r²SCAN gives the 6 Ga atoms in a-In–Ga–Zn–O with cation ratio In:Ga:Zn = 5:1:6 (pristine, quenched model 5) (remark: such values missed their lab check; a learned potential made the glass) an average absolute nuclear quadrupole coupling constant C_Q of ⁷¹Ga across all sites of 15.0 MHz and a mean absolute ⁷¹Ga quadrupolar coupling constant C_Q over the 5 sites coordinated by 4 O atoms of 15.5 MHz.